Simulation summary

Calculations on CaFe2B6 (Immm, No. 71) (spin-unpolarized) with DFT-r2SCAN yield an average volume per atom of 8.7 Å³ per atom. Calculations on Ag3Rh2IrS6 (C2/m, No. 12) with DFT-r2SCAN yield a G-modulus of 27 GPa and a modulus of elasticity of 73 GPa. With DFT-r2SCAN, we obtain for the (101) face of Ca3YPt4 (I4/mmm, No. 139) a vacuum work function of 2.72 eV. Calculations on Dy2(CN2)NCl (Cmmm, No. 65) with r2SCAN+rVV10 yield a crystal elongation from the Wulff construction of 1.19, a flatness of the equilibrium crystal habit of 1.28, a Wulff area ratio A_{hkl}/A_total for the dominant form of 48 %, an area-averaged γ of the equilibrium crystal shape (ECS) of 1.06 J/m^2, a formation energy ΔEf for a 5 nm crystallite of -1.525 eV atom⁻¹ and a sphericity (Wulff construction) of 0.88.